DFT results

HSE12s run on SnCuSbSe3 (P21/m), (0 1 0) surface, 8.0 Å thick film finished: CBM depth below vacuum = 4.4 eV
PBEsol run on Zn2Cd3Te5 (I-4m2), (1 0 0) surface, 6.7 Å thick film finished: CBM depth below vacuum = 3.7 eV
WC run on BaTeS3 (Pnma), (0 0 1) surface, 22.0 Å thick film finished: CBM depth below vacuum = 2.8 eV
r2SCAN+D3(BJ) run on AsNbO4 (P-1), freestanding sheet, 2 layers thick finished: CBM depth below vacuum = 3.4 eV
r2SCAN+D3(BJ)-ATM run on Na2RbSbO4 (I-42m), (1 0 0) surface, 14.9 Å thick film finished: CBM depth below vacuum = 3.6 eV
HSE06+D3 run on Zr2Hf3SSe9 (Cm), freestanding sheet, 2 layers thick finished: CBM depth below vacuum = 4.9 eV
r2SCAN+D3(BJ) run on TiS2 (P63mc), sheet, 3 layers (remark: doubtful: the smearing may have much effect on the result) finished: CBM depth below vacuum = 5.9 eV
r2SCAN run on Ga2In2AsSb3 (P3m1), (11-20) surface, 8.8 Å thick film finished: CBM depth below vacuum = 3.8 eV